At the RPBE level, the L12 NbZn<sub>3</sub>(1 1 1) surface shows an E<sub>ads</sub> of N<sub>2</sub> (RPBE) of -0.76 eV. According to DFT-r2SCAN, Ca<sub>4</sub>Ge<sub>2</sub>O (P2<sub>1</sub>/m) has a net magnetization of 0.00 μB per atom. According to DFT-r2SCAN, Ru3P2 (P-4m2) has a crystal density of 8.71 g cm⁻³, an energy relative to competing phases of 230 meV per atom, a cohesion energy of 5.45 eV per atom and a density of states at the Fermi level of 0.75 per eV per atom. At the r²SCAN (on a learned potential's structures, which DFT didn't relax again where its forces were small, with any size correction from that potential's own relaxations) level, Ba<sub>4</sub>IrO<sub>8</sub>Ti (Cmmm) (remark: here with no correction for the supercell's size) shows an activation energy for oxygen migration by the vacancy mechanism along the most favourable path of 1.36 eV. At the DFT-r2SCAN level, a (0 0 1) slab of Ge2 Nd1 Ni1 (Cmcm, no. 63) (NSP calculation) shows a surface energy of 1.12 J/m^2. According to r²SCAN+DMFT at 600 K with a fixed double counting, paramagnetic, YFe4Ge2 (Pnnm) (double counting: fixed, kelvin: 600) has a gap in the paramagnetic DMFT spectral function of 0.0 eV. At the r²SCAN+rVV10 level, a (1 0 0) slab of potassium rhodanide (KSCN) (Pbcm) shows a surface energy of 0.27 J/m^2. At the BEEF-vdW against the same mixture level, AuGa<sub>2</sub>Tb (Cmcm) (compare: mixture) shows a BEEF-vdW decomposition energy ΔE<sub>d</sub> (compound minus competing-phase mixture) of -19 meV per atom. According to band alignment in G0W0 (on r²SCAN's bands), the CdMgSe<sub>2</sub>(1 0 0) surface (P-4m2) (remark: from the mean of two faces 0.3 eV apart) has a G0W0 ionization potential of 7.33 eV and an E<sub>vac</sub> − E<sub>CBM</sub> (G0W0, most stable face) of 4.25 eV. According to DFT-r2SCAN, BiMg<sub>2</sub>O<sub>4</sub> (C2/m) has a bulk modulus K of 116 GPa. At the DFT-PBEsol level, tetragonal FeZr<sub>2</sub> shows a shear modulus G of 32 GPa and an elastic modulus of 89 GPa. According to DFT-r2SCAN, Mg<sub>6</sub>S<sub>8</sub>Zr (Fm-3m) has a net magnetization of 0.00 μB per atom. According to DFT-r2SCAN, Ho<sub>3</sub>Tl<sub>5</sub> (Cmcm) has a shear modulus G of 23 GPa and an elastic modulus of 63 GPa. At the DFT-r2SCAN level, Al<sub>2</sub>Cr<sub>3</sub>Mn (P4mm) shows a crystal density of 5.37 g cm⁻³, an energy relative to competing phases of 49 meV per atom, a cohesion energy of 3.63 eV per atom and a density of states at the Fermi level of 0.44 per eV per atom. According to DFT-r2SCAN, distrontium cerate (Sr<sub>2</sub>CeO<sub>4</sub>) (Pbam) has a ΔE<sub>f</sub> of -3.33 eV per atom. At the r²SCAN+U+rVV10 level, K3Mn2F7 (I4/mmm) shows a net magnetization of 0.00 μB per atom.